DFT results

crystal	system	theory	result
the third transition state in the aqueous cleavage of the Si-O bond of Si(OH)2-O in the ring Si(OH)2O(SiH2O) (a cluster model of strained SiO2) by water	3 further explicit waters, in pure water, associative path; at this point: Si-O breaks	B3LYP-D4/C-PCM	Si(central)–O(leaving) bond length 2.259 Å; abs(ν_imag) 184 1/cm
third transition state in the aqueous cleavage of the Si-O bond of Si(NHSiH3)(OSiH3)(OH)-OSiH3 (a cluster model of silicon oxynitride) by HF	3 further explicit waters, etchant at 1 mol/L, associative path; at this point: Si-O breaks	B3LYP-D4/C-PCM	Si(central)–O(leaving) bond length 2.253 Å; abs(ν_imag) 79 1/cm
second intermediate in the aqueous cleavage of the Si-O bond of SiF3-OSi(CH3)3 (a cluster model of a silylated oxide or low-k film) by HF2⁻	3 further explicit waters, etchant at 1 mol/L, associative path; at this point: adduct	B3LYP-D4/C-PCM	Si(central)–O(leaving) bond length 1.881 Å
third transition state in the aqueous cleavage of the Si-O bond of Si(OSiH3)F2-OSiH3 (a cluster model of SiO2) by water (helped by H2SO4)	3 further explicit waters, etchant at 1 mol/L, its parts already together, associative path; at this point: Si-O breaks	B3LYP-D4/C-PCM	Si(central)–O(leaving) bond length 2.282 Å; abs(ν_imag) 169 1/cm
second intermediate in the aqueous cleavage of the Si-O bond of SiF3-OAs(OH)2 (a cluster model of arsenic-doped oxide) by HF	3 further explicit waters, etchant at 1 mol/L, associative path; at this point: adduct	B3LYP-D4/C-PCM	Si(central)–O(leaving) bond length 1.773 Å
third transition state in the aqueous cleavage of the Si-O bond of Si(OH)2F-OSi(OH)3 (a cluster model of SiO2) by H2O2 (keeping its O-O bond)	3 further explicit waters, etchant at 1 mol/L, associative path; at this point: Si-O breaks	B3LYP-D4/C-PCM	Si(central)–O(leaving) bond length 2.246 Å; abs(ν_imag) 134 1/cm
second transition state in the aqueous cleavage of the Si-O bond of Si(OH)2F-OSi(OH)3 (a cluster model of SiO2) by HF2⁻ with NH4⁺	3 further explicit waters, etchant at 1 mol/L, its parts already together, associative path; at this point: 2 H transfers	B3LYP-D4/C-PCM	Si(central)–O(leaving) bond length 1.877 Å; abs(ν_imag) 586 1/cm
gas-phase proton-transfer reaction SiHCl3 + CH3CH(CH3)OH → SiHCl2OCH(CH3)2 + HCl	-	ωB97X-D3(BJ)	length of the newly formed Si–O bond in the first product 1.61 Å; Mayer bond order between the newly bonded Si and O atoms in the first product 1.27; Hirshfeld charge of Si in the first product 0.41 e; H-Cl distance (new bond, second product) 1.28 Å; H–Cl Mayer bond order in the second product (new bond) 0.99
gaseous Si(OMe)2⁺	doublet, cation of: dimethoxosilicon	ωB97X-D3(BJ)	distance between the central Si atom and a coordinating O atom 1.565 Å; O–Si–O angle 117 degrees
IM2 (aqueous Si–O cleavage by HF2⁻, Si(OH)2F-OSi(OH)3 cluster model of SiO2)	3 further explicit waters, etchant at 1 mol/L, associative path; at this point: adduct	B3LYP-D4/C-PCM	Si(central)–O(leaving) bond length 1.909 Å
first intermediate in the aqueous cleavage of the Si-O bond of SiF3-OSi(OH)3 (a cluster model of SiO2) by water	3 further explicit waters, in pure water, associative path; at this point: adduct	B3LYP-D4/C-PCM	Si(central)–O(leaving) bond length 1.627 Å
third transition state in the aqueous cleavage of the Si-O bond of SiH(OH)2-OSiH3 (a cluster model of hydrogen silsesquioxane) by HF with H3O⁺	3 further explicit waters, etchant at 1 mol/L, its parts already together, associative path; at this point: Si-O breaks	B3LYP-D4/C-PCM	Si(central)–O(leaving) bond length 2.244 Å; abs(ν_imag) 73 1/cm
first transition state in the aqueous cleavage of the Si-O bond of Si(OH)2-O in the ring Si(OH)2O(Si(OH)2O)3 (a cluster model of SiO2) by H3PO4	3 further explicit waters, etchant at 1 mol/L, associative path; at this point: Si-O forms	B3LYP-D4/C-PCM	Si(central)–O(leaving) bond length 1.642 Å; abs(ν_imag) 115 1/cm; internuclear distance of the nascent Si–O bond 2.208 Å; angle between the forming bond and the leaving-group bond 85 degrees
the second transition state in the aqueous cleavage of the Si-O bond of SiF3-OSi(OH)2F (a cluster model of SiO2) by F⁻	3 further explicit waters, etchant at 1 mol/L, associative path; at this point: Si-O forms	B3LYP-D4/C-PCM	Si(central)–O(leaving) bond length 1.670 Å; abs(ν_imag) 87 1/cm; internuclear distance of the nascent Si–O bond 2.905 Å; angle between the forming bond and the leaving-group bond 76 degrees
the fourth transition state in the aqueous cleavage of the Si-O bond of Si(OSiH3)F2-OSiH3 (a cluster model of SiO2) by water (helped by HF)	3 further explicit waters, etchant at 1 mol/L, associative path; at this point: Si-O breaks	B3LYP-D4/C-PCM	Si(central)–O(leaving) bond length 2.260 Å; abs(ν_imag) 157 1/cm
the first intermediate in the aqueous cleavage of the Si-O bond of Si(OH)F2-OSiH3 (a cluster model of SiO2) by water (helped by H3PO4)	3 further explicit waters, etchant at 1 mol/L, associative path; at this point: adduct	B3LYP-D4/C-PCM	Si(central)–O(leaving) bond length 1.637 Å
second intermediate in the aqueous cleavage of the Si-O bond of Si(CH3)(OH)2-OH (a cluster model of a low-k organosilicate) by HF2⁻	3 further explicit waters, etchant at 1 mol/L, associative path; at this point: adduct	B3LYP-D4/C-PCM	Si(central)–O(leaving) bond length 1.688 Å; Si–F bond distance (new bond) 1.732 Å; ∠(new ligand–central atom–leaving group) 92 degrees
third transition state in the aqueous cleavage of the Si-O bond of Si(NH2)3-OSiH3 (a cluster model of silicon oxynitride) by HF	3 further explicit waters, etchant at 1 mol/L, associative path; at this point: Si-F forms	B3LYP-D4/C-PCM	Si(central)–O(leaving) bond length 1.674 Å; abs(ν_imag) 91 1/cm; internuclear distance of the nascent Si–F bond 2.598 Å; angle between the forming bond and the leaving-group bond 78 degrees
pre-reactive complex for CH3CH2OH + cyclo-(OSiH2OSiH2OSiH2OSiH2) → CH3CH2OSiH2OSiH2OSiH2OSiH2OH (gas phase)	singlet; second reactant: a molecular model of a siloxane ring of four Si; surface modeled: silica	ωB97X-D3(BJ)	separation of the silicon and oxygen atoms between which the reaction forms a bond 3.12 Å; bond order (Mayer) of the Si–O bond formed on going from reactants to products 0.03
the third transition state in the aqueous cleavage of the Si-O bond of Si(C3H7)(OH)2-OSiH3 (a cluster model of a low-k film or a silane's monolayer) by HF with H3O⁺	3 further explicit waters, etchant at 1 mol/L, its parts already together, associative path; at this point: Si-O breaks	B3LYP-D4/C-PCM	Si(central)–O(leaving) bond length 2.276 Å; abs(ν_imag) 117 1/cm
third transition state in the aqueous cleavage of the Si-O bond of Si(OH)3-OH by HF2⁻	3 further explicit waters, etchant at 1 mol/L, associative path; at this point: Si-O breaks	B3LYP-D4/C-PCM	Si(central)–O(leaving) bond length 2.258 Å; abs(ν_imag) 139 1/cm
second transition state in the aqueous cleavage of the Si-O bond of Si(OH)2-O in the ring Si(OH)2O(Si(OH)2O) (a cluster model of strained SiO2) by HF2⁻	3 further explicit waters, etchant at 1 mol/L, associative path; at this point: Si-O breaks and H transfer	B3LYP-D4/C-PCM	Si(central)–O(leaving) bond length 2.168 Å; abs(ν_imag) 189 1/cm
the fifth intermediate in the aqueous cleavage of the Si-O bond of Si(NH2)2(OH)-OSiH3 (a cluster model of silicon oxynitride) by acid hydrolysis with H3O⁺	3 further explicit waters, etchant at 1 mol/L, associative path; at this point: adduct	B3LYP-D4/C-PCM	Si(central)–O(leaving) bond length 1.911 Å
reactant complex of the gas-phase reaction Al(CH3CH(CH3)O)(CH3)2 + cyclo[OSiH2OSiH2] → Al(OSiH2OSiH2OCH(CH3)2)(CH3)2	singlet; second reactant: a molecular model of a siloxane ring of two Si; surface modeled: silica	ωB97X-D3(BJ)	separation of the silicon and oxygen atoms between which the reaction forms a bond 1.73 Å; bond order (Mayer) of the Si–O bond formed on going from reactants to products 0.79
the second intermediate in the aqueous cleavage of the Si-O bond of SiF3-OPO(OH)2 (a cluster model of phosphosilicate glass) by HF	3 further explicit waters, etchant at 1 mol/L, associative path; at this point: adduct	B3LYP-D4/C-PCM	Si(central)–O(leaving) bond length 1.799 Å
the second transition state in the aqueous cleavage of the Si-O bond of Si(OH)2-O in the ring Si(OH)2O(Si(OH)2O)2 (a cluster model of strained SiO2) by water	3 further explicit waters, in pure water, associative path; at this point: Si-O breaks and H transfer	B3LYP-D4/C-PCM	Si(central)–O(leaving) bond length 1.902 Å; abs(ν_imag) 341 1/cm
first intermediate in the aqueous cleavage of the Si-O bond of Si(OH)F2-OH by HF2⁻	3 further explicit waters, etchant at 1 mol/L, associative path; at this point: adduct	B3LYP-D4/C-PCM	Si(central)–O(leaving) bond length 1.681 Å
the intermediate in the aqueous cleavage of the Si-O bond of Si(C2H5)(OH)2-OSiH3 (a cluster model of a low-k film or a silane's monolayer) by HF2⁻	3 further explicit waters, etchant at 1 mol/L, associative path; at this point: adduct	B3LYP-D4/C-PCM	Si(central)–O(leaving) bond length 1.733 Å; Si–F bond distance (new bond) 1.843 Å; ∠(new ligand–central atom–leaving group) 173 degrees
intermediate in the aqueous cleavage of the Si-O bond of SiH-O at a corner of the cage Si4O6, whose other corners bear H (a cluster model of hydrogen silsesquioxane) by HF with H3O⁺	3 further explicit waters, etchant at 1 mol/L, its parts already together, associative path; at this point: adduct	B3LYP-D4/C-PCM	Si(central)–O(leaving) bond length 1.739 Å; Si–F bond distance (new bond) 1.772 Å; ∠(new ligand–central atom–leaving group) 88 degrees
the third transition state in the aqueous cleavage of the Si-O bond of SiF2-O in the ring SiF2O(SiH2O) (a cluster model of strained SiO2) by HF2⁻	3 further explicit waters, etchant at 1 mol/L, associative path; at this point: Si-F forms, Si-O breaks and 4 H transfers	B3LYP-D4/C-PCM	Si(central)–O(leaving) bond length 1.838 Å; abs(ν_imag) 216 1/cm; internuclear distance of the nascent Si–F bond 2.169 Å; angle between the forming bond and the leaving-group bond 85 degrees
transition state 1 in the aqueous-phase Si–O scission of the SiO2 model cluster Si(OH)3-OSiH3 by HF	2 further explicit waters, etchant at 1 mol/L, associative path; at this point: Si-F forms and 2 H transfers	B3LYP-D4/C-PCM	Si(central)–O(leaving) bond length 1.673 Å; abs(ν_imag) 183 1/cm; internuclear distance of the nascent Si–F bond 2.132 Å; angle between the forming bond and the leaving-group bond 179 degrees
intermediate (INT) along the aqueous-phase pathway for Si–O bond breaking by F⁻ in the Si(OSiH3)(OH)2-OSiH3 cluster model of SiO2	3 further explicit waters, etchant at 1 mol/L, associative path; at this point: adduct	B3LYP-D4/C-PCM	Si(central)–O(leaving) bond length 1.674 Å; Si–F bond distance (new bond) 1.740 Å; ∠(new ligand–central atom–leaving group) 90 degrees